{"compound": "Al(CH3)2Cl(ads) → Al(CH3)2(ads) + Cl(ads) on Al-terminated RuAl(100) at an Cl precoverage of 5.6 nm⁻²", "system": "1.07 nm² cell", "method": "optB88-vdW//rev-vdW-DF2", "remark": "the same calculation in rev-vdW-DF2 missed its lab check on clean surfaces' barriers; the search may have missed a lower arrangement of the layer; any barrier to entering the layer is left out; only an estimate, as no saddle converged", "energy of the transition state relative to the gas-phase reactant [eV]": -0.69}
{"compound": "Ge(001)-2x1:H", "system": "reaction SiH3CH3(g) + H* → SiH2CH3* + H2(g) (exchange with a surface group; the two bonds swap partners) at a surface Ge atom, 2.56 nm² cell", "method": "ωB97M-V//r²SCAN+rVV10", "remark": "not checked against measurements", "adsorption energy before reaction (negative if bound) [eV]": -0.34, "reaction energy (from the separated reactants to the separated products) [eV]": -0.29, "reaction energy (from the separated reactants to the adsorbed products, before desorption) [eV]": -0.32, "desorption energy of the gaseous product [eV]": 0.03}